MoPdTi2 (space group Fm-3m) was studied in PBEsol, where its ΔEf equals -0.42 eV per atom.
Within r2SCAN, the (100) surface of PdCu3 (space group I4/mmm) (7.4 Å film) is found to have an electronic DOS in a window of about ±0.2 eV centered on the Fermi energy of 0.327 states/eV per atom.
Within r2SCAN+D3(BJ), Co on the Ag site (Co_Ag) in AgCNO (space group P2_1/m) (1/8 substitution) is found to have a unit-cell edge length a of 3.303 Å, a unit cell dimension b of 6.037 Å, a c-axis length of 5.626 Å, a doped-site bond distance d_avg, averaged over the 2 nearest neighbours of 1.883 Å and a relative variation of the volume per atom of -1.686 %.
Within PBEsol, the (001) surface of Pd3AuCu (space group C2/c) (4.5 Å film) is found to have a workfunction of 5.36 eV.
the (010) HgMg2Se3 surface (space group Cc) (thickness t = 12.7 Å) was studied in rev-vdW-DF2, where its E_vac − E_CBM equals 4.57 eV.
Within optB88-vdW+U, CrGeO4 (space group I41md) is found to have a maximum site-projected spin moment of 2.252 μ_B.
Within PBEsol, the (101) ordered Ta0.1Nb0.9 surface (space group P4/mmm) (thickness t = 9.6 Å) is found to have a workfunction of 3.68 eV.
AgCo2Ni (space group I4/mmm) was studied in EAM (force field), where its V/N equals 12.9 A^3/atom.
Within LDA, a neutral Sc monovacancy (V_Sc) (next to 2 Al, 6 Mg and 6 Sc) in AlMg5Sc6 (space group Cmmm) (36 atoms/cell) is found to have an electronic DOS in a window of about ±0.4 eV centered on the Fermi energy of 1.022 states/eV per atom.
ordered KIn0.5Ga0.5S2 (space group Pc) was studied in MACE-MPA-0 (machine-learned potential), where its transverse sound velocity vt of the polycrystalline aggregate equals 2.171 km s⁻¹ and its Debye temperature from elastic constants equals 236.5 K.
AsMg2Ni3 (space group P6_3/mmc) was studied in PET-OMat-S (machine-learned potential), where its V/N equals 13.8 A^3/atom.
Within r2SCAN+D3(BJ)-ATM, the (10-10) surface of MoVC2 (space group P-3m1) (7.4 Å film) is found to have a theoretical energy band gap of 0.00 eV.